{"formula": "O vacancy in the near-interface region of amorphous HfO2 on a single WSe2 layer", "case": "at a depth of 2.0 Å in amorphous HfO2 from interface 1, 3-fold coordinated by Hf", "xc": "TASK", "remark": "one site in one model; one charge is only metastable; the same calculation in HSE06 missed its lab check", "E_t − E_V (+1/0, ML WSe2) [eV]": 1.75}